{"compound": "cyclo[C(CH3)(SiCl2)CHCHCHCH] adsorbed on Si-terminated ZrSi2(021) (axes c < a < b)", "method": "rev-vdW-DF2", "remark": "this method missed its lab check", "E_f (vs. CH4(g), SiH4(g), HCl(g), H2(g)) [eV]": 3.40}
{"compound": "clean W(110)", "system": "MoCl5 adsorbed on a full inhibitor layer of butylphosphonic acid (bound by BuPO3H2 → PC4H10O3* + ½ H2; 5.4 per nm²), slab cell with a surface area of 1.48 nm²", "method": "transition-state theory on r2SCAN+rVV10", "remark": "not checked against measurements; each molecule is taken to wait as the bound ion; the adsorbed precursor is ionized, so this holds only at about one per cell; with estimated vibrations", "Arrhenius activation energy of molecular desorption at 400 °C [eV]": 1.93, "base-10 logarithm of the Arrhenius A factor for non-dissociative desorption in s⁻¹ at 400 °C": 16.8, "base-10 logarithm of the rate constant for desorption of the intact molecule in s⁻¹ at 250 °C": -1.8, "base-10 logarithm of the rate constant for desorption of the intact molecule in s⁻¹ at 400 °C": 2.4, "base-10 logarithm of the rate constant for desorption of the intact molecule in s⁻¹ at 550 °C": 5.0}